Computed values

At the DFT (PBEsol) level, MgCd2ZnSTe3 (space group Amm2) shows a heat of formation of -0.50 eV atom⁻¹.
According to hybrid DFT (HSE06), As2Li2MgZn (space group P-4m2, tetragonal) has a heat of formation of -0.73 eV atom⁻¹.
At the DFT (PBEsol) level, As3LiTi2 (space group P-4m2, tetragonal) shows a heat of formation of -0.67 eV atom⁻¹.
At the DFT (PBEsol) level, AsBaBiOSr3 (space group I4mm, tetragonal) shows a heat of formation of -1.59 eV atom⁻¹.
According to DFT (PBEsol), InMg2Ni3 (space group R-3m, rhombohedral) has a heat of formation of -0.16 eV atom⁻¹.
According to DFT-LDA, inverse perovskite InNTi3 (remark: doubtful: it includes the strain energy of another functional's geometry) has a heat of formation of -1.09 eV atom⁻¹.
According to DFT (PBEsol), MoTa2W3 (space group Cmmm, orthorhombic) has a heat of formation of -0.07 eV atom⁻¹.
According to DFT (r2SCAN), AsCa2Rb2Sb (space group P4mm, tetragonal) has a heat of formation of -1.01 eV atom⁻¹.
At the DFT (r2SCAN) level, Ga4V2Zn (space group I4/mmm, tetragonal) shows a heat of formation of -0.05 eV atom⁻¹.
According to DFT (PBEsol), half-Heusler YPdSb (space group F-43m) has a heat of formation of -1.16 eV atom⁻¹.
At the hybrid DFT (HSE06) level, MgHgSi2As4 (space group I-4) shows a heat of formation of -0.24 eV atom⁻¹.
According to DFT-LDA, NbRu2Ti (space group Cmcm, orthorhombic) (remark: doubtful: it includes the strain energy of another functional's geometry) has a heat of formation of -0.46 eV atom⁻¹.